Simulation summary

We ran HSE06 (partly with r²SCAN force constants) + T-matrix and Boltzmann transport on interstitial C in zinc-blende InP [F-43m] (charge +2, no free-carrier scattering, 1e20 defects/cm³, 300 K, relaxation-time approximation) (remark: the same calculation in r2SCAN missed its lab check on dopants that give free carriers; the defect's scattering is probably a little low; from a small supercell, whose images affect the defect strongly) and found that its 50% accumulation frequency of the lattice thermal conductivity is 0.77 THz and its phonon mean free path Λ corresponding to a normalized cumulative thermal conductivity of 50% is 610 nm.
We ran PBEsol ΔSCF on r²SCAN+rVV10 geometries on a surface O atom (bonded to H and Zn, and to Si of the adsorbate; donating an H bond to O; 0.6 Å above the adsorbate-free surface's top heavy atom) beside intact adsorbed SiH2I2 on hydroxylated w-ZnO(0001) with a bridging OH coverage of 5.6 nm⁻² (surface coverage 0.92 nm⁻²) (remark: its lab check passed, but had no case like this; the slab has an unscreened polarization field; the slab's own field lowers the top's lines by roughly 0.2 eV against the substrate's; at best metastable, as a reacted form is lower; a bond of the surface opens) and found that its O 1s BE (vs. E_vac of the adsorbate-free surface, one-point calibration to experiment) is 534.85 eV and its O 1s CLS relative to the substrate component is 1.32 eV.
We ran HSE06 on Y on Zr's site next to a vacancy of O in HfZrO4 [Pc] (on the O site with 1 Hf + 2 Zr neighbours at a mean 2.11 Å, net spin 0 μB at charge -1 and 1 μB at charge -2, in a metastable form at charge -1) (remark: one charge is never the lowest (negative U); the pair isn't bound at some charges; such values missed their lab check) and found that its lattice relaxation energy in charge state -1, starting from the relaxed structure of charge state -2 is 0.88 eV, its SHR in charge state -1, from the geometry of charge state -2 is 23, its effective vibrational quantum ħΩ at charge -1 along the generalized coordinate Q between charge states -1 and -2 is 31 meV and its effective vibrational quantum ħΩ at charge -2 along the generalized coordinate Q between charge states -1 and -2 is 29 meV.
We ran r²SCAN-D4//ωB97X-D3(BJ) on the gas-phase reaction Ru(dmbd)(CO)2 + Si(CH3)(OSiH3)3 → Ru(Si(OSiH3)3)(dmbd)(CH3)(CO)2 (second reactant: a molecular model of a methyl; surface modeled: a low-k organosilicate; dmbd: 2,3-dimethylbutadiene) (remark: not checked against measurements; the pair has a much lower bound form, so the molecule may stay on the site instead) and found that its ΔrH(298 K) is -3.7 kJ/mol.
We ran DD-r²SCAN + one-dimensional multiphonon theory with HSE06 coupling on the vacancy-C pair (v_O–C_Al) in sapphire (aluminum(III) oxide) (spin magnetic moments of 1 and 0 μB in charge states +2 and +1, respectively) (remark: one charge is never the lowest (negative U); a lower electronic state was found; one vibration describes it poorly; such values missed their lab check badly, and real capture can be far faster) and found that its hole capture cross section by direct multiphonon emission at 300 K for the defect in charge state +1 is 2e-21 cm².
When one He atom in Hf2Si2O5N2 with an amorphous structure is calculated with r²SCAN on r²SCAN+rVV10 geometries (remark: not checked against measurements; a learned potential made the glass; in some cells a structure isn't fully relaxed), the incorporation energy at the lowest-energy site (relative to the isolated gas species, negative if bound, median of 5 supercells) is 0.04 eV.
We ran r²SCAN+rVV10 on a short-circuited TaC(111)/Hf0.5Zr0.5O2(001)/TaC(111) capacitor with a polar Pca2_1 film and C-terminated electrodes (8 cation planes thick, ordered alloy, rock-salt TaC strained to fit the film, single domain, polarization counted from cubic fluorite) (remark: this method missed its lab check; an electrode reconstructed; an interface reacted; includes any change in the interface's bonding) and found that its ΔΦB for electrons (P away from electrode − P toward electrode) is -0.54 eV and its effective charge-screening length l_eff is -0.039 Å.
We ran optB86b-vdW on r²SCAN geometries on Pd replacing Ni in orthorhombic dinickel silicide (Ni2Si) [No. 62] (lowest-energy inequivalent site) (remark: not checked against measurements) and found that its defect formation energy of dissolved Pd, chemical potentials fixed by bulk Pd and bulk Ni is 0.15 eV.
We ran HSE06 on r²SCAN+rVV10 geometries on polar orthorhombic (Pca21) HfO2 with Se on 1.56% of the anion sites (stress-free, Hf32O63Se cell, uniform polarization reversal through the tetragonal structure) (remark: the tetragonal structure is no minimum here, so the path may pass by others) and found that its calculated E_gap (at the transition state) is 4.83 eV.
We ran HSE06 on the Sc-Li pair (Sc_Ga–Li_Ga) in gallium mononitride (GaN) (charge 0, spin 1, about Cs symmetry, nucleus: N with 2 Ga at 1.89 Å, 1 Li at 1.94 Å and 1 Sc at 2.02 Å, 3.29 Å from the atom with the most spin) and found that its isotropic ¹⁴N hfcc is 3.87 MHz, its nitrogen-14 anisotropic hyperfine parameter (A∥ − a)/2 is 2.15 MHz, its ¹⁴N NQCC is 1.67 MHz, its asymmetry parameter η is 0.69, its local spin population from Voronoi analysis is 0.099 electrons and its PAW-sphere s spin population of the atom is 0.004 electrons.
When the reactant complex of the gas-phase ligand exchange Al(C2H5)2Cl + Zn(C2H5)2 → Al(C2H5)3 + Zn(C2H5)Cl (singlet) is calculated with ωB97X-D3(BJ), the Al–Cl distance (bond broken in the reaction) is 2.13 Å, the Mayer bond index of the Al-Cl bond that the reaction cleaves is 1.11, the Zn–C distance (bond broken in the reaction) is 2.13 Å, the Mayer bond index of the Zn-C bond that the reaction cleaves is 0.55, the distance between the Al and C atoms that become bonded in the reaction is 2.15 Å and the Mayer bond order for the aluminum–carbon bond established in the course of the reaction is 0.53.
We ran r²SCAN on O-deficient site (V_O) with 2 F added, close to the a-Al2O3/a-InGaZnO4 interface (d_int = 2.5 Å (in a-InGaZnO4, from interface #2)) (remark: one site in one model; a nearby site is lower; a lower state of another sort isn't counted; a lower structure may be missing; not checked against measurements) and found that its Eb (positive = bound) vs. 2 isolated interstitial F atoms 6.3 Å into a-InGaZnO4, EF at the VBM of a-InGaZnO4 is 2.23 eV.
We ran optB88-vdW on rev-vdW-DF2 geometries on an ordered monolayer of the phosphonic acid C4H11O3P (R-PO(OH)2 → RPO3H* + H*, R = butyl, H* on a surface anion) on clean (001) surface of monoclinic ZrO2 (surface density 2.48 molecules per nm², 2 in each cell) (remark: not checked against measurements; the surface may rebuild to a lower form; protons moved, so the layer isn't quite the equation's product; includes a rearrangement of the surface) and found that its ΔE_rxn per molecule (vs uncoated surface + gas, negative if favourable) is -4.04 eV.
When an O atom (bonded to 3 Hf at 1.98 to 2.18 Å; 5.1 Å from the defect's centre; 3.3 Å into the amorphous HfO2 from the interface) at a Se vacancy with added 2 F (charge -1; spin moment 1 μB; 1.3 Å into the monolayer WSe2 from the interface) in a stack of a-HfO2 on monolayer WSe2 is calculated with r²SCAN ΔSCF on HSE06+D3(BJ) geometries (remark: atoms' shifts narrowly missed their lab check; one small model of the interface; the mean of any spin-split line), the O 1s BE shift vs. the same atom without the defect is -0.66 eV.
We ran ωB97M-V/SMD//B3LYP-D4 on the aqueous cleavage of the Hf-O bond of Hf(OSiH3)2(OH)-OSiH3 (a cluster model of a silicate of Hf) by H3PO4 (3 further explicit waters, etchant at 1 mol/L, an alternative to the lowest path found, a path on which the metal first binds the new group) (remark: this method missed its lab check; rough, as a constrained structure stands in for a saddle; the metal has fewer neighbors than in many solids, so may react far more easily than its film; the metal may hold too few waters; ωB97M-V's barriers on metals are below measured ones; forms with a further bridge, which can be much lower, were left out) and found that its overall free-energy barrier ΔG‡ (25 °C, largest climb from the reactants or any earlier minimum) is 57.0 kJ/mol.
We ran HSE06 on a Rh interstitial defect in monoclinic hafnium(IV) oxide (charge 0, spin 1/2, about C1 symmetry, nucleus: O with 3 Hf at 2.07 to 2.15 Å and 1 Rh at 2.30 Å, 2.3 Å from the atom with the most spin) (remark: this charge is never the stable one) and found that its p-orbital spin population in the atom's PAW sphere is 0.053 electrons.
When the removal of one surface atom as SiI4(g) on bare 2×2-reconstructed Si(111) containing adatoms and rest atoms, following iodine adsorption to 5.2 × 10¹⁴ cm⁻² (1.53 nm² slab cell) is calculated with rev-vdW-DF2//r²SCAN+rVV10 (remark: not checked against measurements; a rebuilt layer, which a real surface needn't reach; an upper bound), the removal energy at the easiest site found, with any ligands taken from the surface is 6.68 eV.
We ran ωB97M-V/SMD//B3LYP-D4 with no outer waters on aqueous [GeCl2(H2O)] (trigonal pyramidal, singlet) and found that its Ge IAO atomic charge is 0.68 e, its average IAO charge per Cl ligand is -0.45 e, its IAO charge on the water ligand is 0.22 e and its IAO charge on the most positive H is 0.445 e.
We ran r²SCAN+rVV10 on anion-substituted WZ Zn0.67Mg0.33O ([Se] = 4.17% of anions) (fully relaxed Zn32Mg16O46Se2 supercell, one special quasi-random structure) and found that its mean net Bader charge of Zn is 1.25 e, its mean net Bader charge of Mg is 1.74 e, its mean net Bader charge of O is -1.43 e and its mean net Bader charge of Se is -0.91 e.
We ran PBEsol + Kubo-Greenwood on randomly placed Pt atoms on Ru sites in Ru [P63/mmc] (3.1 per 100 lattice sites, atoms at rest, averaged over directions) and found that its residual electrical resistivity is 3.3 μΩ-cm and its specific residual resistivity of the defects ρ0/c is 1.1 μΩ cm per % of sites.
We ran HSE06 on r²SCAN geometries on an O atom (bonded to 2 In and 2 Zn; 3.93 Å from the defect) at an O vacancy holding one H (charge +1; as H on metal; the missing O was bonded to 2 In and 2 Zn; nearest metals Zn at 1.7 Å, Zn at 1.8 Å, In at 2.5 Å, In at 2.7 Å and Zn at 3.6 Å) in amorphous oxide with a metal composition of In:Ga:Zn = 3:1:1 (remark: such values missed their lab check; a learned potential made the glass) and found that its electric quadrupole coupling constant C_Q of the O-17 nucleus is 2.92 MHz.
When a single Ti adatom on bare NiAl(110) (unreacted with the surface) is calculated with RPBE (remark: the same calculation in r2SCAN+rVV10 missed its lab check), the Eb = E_slab + E_atom − E_slab+atom is 3.59 eV.
When the band of the symmetric Ir-O stretch of O bonded to two Ir and Ru (one mode per cell) at the reacting site after the step RuCp2 → Ru(C5H5)* + C5H5* on Ir(111), with a quarter layer of O in fcc hollows (2×2) (1.0 nm² cell) is calculated with r²SCAN+rVV10 (remark: the product may have lower forms), the average length of the stretching bonds is 2.093 Å and the interatomic force constant along the bond axis, from the Cartesian Hessian is 4.8 eV/Å².
When the vapor-phase conversion of TaCl5 and GeH4 into TaHCl4 and GeH3Cl by exchange of ligands is calculated with transition-state theory with Eckart tunneling on ωB97M-V//ωB97X-D3(BJ) (remark: not checked against measurements), the log10(k∞/k_coll) at 100 °C is -16.2, the log10(k∞/k_coll) at 200 °C is -13.5, the log10(k∞/k_coll) at 300 °C is -11.8 and the log10(k∞/k_coll) at 400 °C is -10.5.
We ran CCSD(T)//ωB97X-D3(BJ) on the gas-phase dissociation Se(NH2)(NEt2) → Se(NH2) + NEt2 (remark: not checked against measurements) and found that its bond cleavage energy at 0 K is 2.01 eV.
We ran HSE06 on r²SCAN geometries on an O atom (bonded to 4 In; 2.78 Å from the defect) (the higher in coupling of 2 such) at an O vacancy (charge 0; the missing O was bonded to 4 In; nearest metals In at 1.8 Å, In at 1.9 Å, In at 1.9 Å, In at 3.6 Å and In at 3.7 Å) in amorphous oxide with a metal composition of In:Ga:Zn = 5:1:3 (remark: such values missed their lab check; a learned potential made the glass) and found that its electric quadrupole coupling constant C_Q of the O-17 nucleus is 2.49 MHz.
We ran r²SCAN+rVV10//rev-vdW-DF2 on RhCl(CO)2 adsorbed on Rh(211) precovered with 5.6 Cl per nm² (1.07 nm² cell) (remark: the same calculation in rev-vdW-DF2 missed its lab check on clean surfaces; the layer rearranges into a higher form than its reference, and a lower one may exist; the slab's lower magnetic state isn't used) and found that its E_ads (negative if bound) is -3.68 eV.
We ran r²SCAN on r²SCAN+rVV10 geometries on a C atom (in a molecule with no bond to the surface; bonded to 3 H and Ga; C-Ga 1.88 Å) of intact adsorbed GaMe3 on clean β-Si3N4(10-10) slab (surface coverage 0.76 nm⁻²) (remark: partly dissociated, with a bond stretched by over 18%; at best metastable, as a reacted form is lower) and found that its atoms-in-molecules (AIM) charge on C in the ground state is -0.60 e.
When the Sc-B pair (Sc_Mg–B_Mg) in magnesium monoxide (MgO) (charge 0, atom: B with 2 O at 1.47 to 1.50 Å and 2 Mg at 2.51 to 2.53 Å, part of the defect) is calculated with HSE06 ΔSCF on r²SCAN geometries (remark: such values missed their lab check, which had only other elements), the B 1s core-level binding energy shift relative to substitutional B on the Mg site in charge state +1 is -3.67 eV.
When α-quartz SiO2(10-10) with 7.6 vicinal silanols per nm², after replacing 5.3 OH per nm² by Cl (1.31 nm² slab cell) is calculated with rev-vdW-DF2//r²SCAN+rVV10, the vacuum level shift relative to the unmodified surface, referenced to the electrostatic potential deep in the slab is 0.13 eV.
When the ligand transfer F* + SiH2Cl2 → Cl* + SiH2FCl, which hands Cl to a top Li atom (originally bonded to 5 F) on LiF(100) (1.18 nm² cell) is calculated with rev-vdW-DF2//r²SCAN+rVV10 (remark: not checked against measurements), the adsorption energy before reaction (negative if bound) is -0.25 eV, the E_rxn, isolated reactants to isolated products is -0.05 eV, the ΔE from separated reactants to adsorbed products, prior to desorption is -0.38 eV and the energy to desorb the gaseous product is 0.32 eV.
When SiMe3Cl adsorbed on AlN(0001), with OH on three in four of the top Al atoms and H2O on the rest (undissociated, 1.00 molecules/nm²) is calculated with r²SCAN+rVV10 (remark: the slab has an unscreened polarization field; the surface is metastable, as it has a lower form), the q_ads (Bader, net) is 0.01 e and the ΔE_vac on adsorption is -0.31 eV.